First-principles data

Q: What does DFT-PBEsol give for Zr$_{4}$Co$_{2}$FeNiIn$_{2}$ [Amm2]?
A: The density of states within about 0.4 eV of the Fermi level is 0.906 states/eV per atom and the energy of mixing from Zr2CoNiIn and Zr2CoFeIn in the Cmmm structure is 8.136 meV/atom.

Q: What does DFT-PBEsol give for Nb at the Ta position (Nb$_{\mathrm{Ta}}$) in TaFe$_{2}$ [Fd-3m] (1 of 8 replaced)?
A: The density of states within about 0.4 eV of the Fermi level is 1.252 states/eV per atom, the spin polarisation near the Fermi level is -11.44 %, the net spin moment of the cell is 18.82 μB and the largest spin moment on one atom is 1.324 μB.

Task: estimate the DFT-PBEsol result for Ga at the Al position (Ga$_{\mathrm{Al}}$) (next to 6 Al and 6 V) in TiV$_{3}$Al$_{2}$C$_{2}$ [P3m1] (1 of 8 replaced).
Answer: density of states within about 0.4 eV of the Fermi level 0.503 states/eV per atom

Q: What does DFT-PBE give for Hf2InC MAX phase [P63/mmc]?
A: The density of states within about 0.4 eV of the Fermi level is 0.267 states/eV per atom.

Q: What does DFT-PBEsol give for a neutral Ta vacancy in HfTa2Si6 [C222] (36-atom cell)?
A: The density of states within about 0.4 eV of the Fermi level is 0.287 states/eV per atom.

Task: estimate the DFT-PBE result for HfTa$_{2}$TiO$_{8}$ [Cmm2].
Answer: density of states within about 0.4 eV of the Fermi level 0.423 states/eV per atom, spin polarisation near the Fermi level 53.64 % and largest spin moment on one atom 0.749 μB

Task: estimate the DFT-PBE result for Ru at the Co position (Ru$_{\mathrm{Co}}$) in D019 MoCo$_{3}$ (1 of 18 replaced).
Answer: density of states within about 0.4 eV of the Fermi level 0.931 states/eV per atom, spin polarisation near the Fermi level -2.10 %, net spin moment of the cell 5.707 μB and largest spin moment on one atom 0.554 μB

Q: What does RPBE give for a neutral Si antisite on the Ni site (Si$_{\mathrm{Ni}}$) in CoNiSi$_{4}$ [P4/mmm] (24 atoms/cell)?
A: The density of states within about 0.4 eV of the Fermi level is 0.245 states/eV per atom.